Simulation summary

[r2SCAN] (11-20) trigonal Pb2CdSTe2 surface in #164, 13.0 Å thin film (remark: doubtful: the cells may differ in a second way, such as a distortion that only some of them made, so their differences needn't come from the stated change): surface formation energy = 0.23 J m⁻²
[r²SCAN+SOC] (100) tetragonal MgPtIn surface in #107, 5.2 Å thin film: surface formation energy = 1.27 J m⁻²
[HSE06] (100) tetragonal WRh2Cu surface in #139, 7.7 Å thin film (remark: doubtful: it includes the strain energy of another functional's geometry): surface formation energy = 2.81 J m⁻²
[MACE-MPA-0 (machine-learned potential)] (110) tetragonal Co4Pt3Pd2Ni surface in #123, 7.5 Å thin film: surface formation energy = 1.91 J m⁻²
[r²SCAN+rVV10] (100) tetragonal YCuBC surface in #129, 7.1 Å thin film (remark: doubtful: it includes the strain energy of another functional's geometry): surface formation energy = 2.29 J m⁻²
[HISS] (010) monoclinic ordered In1.5Ga0.5NAs surface in #8, 9.6 Å thin film (remark: doubtful: it includes the strain energy of another functional's geometry): surface formation energy = 0.62 J m⁻²
[HSE06] (110) orthorhombic Ca2LaRh surface in #63, 7.5 Å thin film (remark: doubtful: it includes the strain energy of another functional's geometry): surface formation energy = 0.75 J m⁻²
[r2SCAN] (110) monoclinic Y8RuCu2 surface in #12, 9.6 Å thin film: surface formation energy = 1.13 J m⁻²
[HSEsol] (100) tetragonal NiIn3 surface in #136, 13.5 Å thin film (remark: doubtful: it includes the strain energy of another functional's geometry): surface formation energy = 0.92 J m⁻²
[vdW-DF-C09] (110) B19 WIr surface, 10.5 Å thin film (remark: doubtful: it includes the strain energy of another functional's geometry): surface formation energy = 4.18 J m⁻²
[HSE06] (11-20) rhombohedral Pb3Sn2Se4Te surface in #160, 8.6 Å thin film: surface formation energy = 0.18 J m⁻²
[LDA] tetragonal CdS (cadmium sulfide) in #136, (001) slab, 10.4 Å thin film (remark: doubtful: it includes the strain energy of another functional's geometry): surface formation energy = 0.54 J m⁻²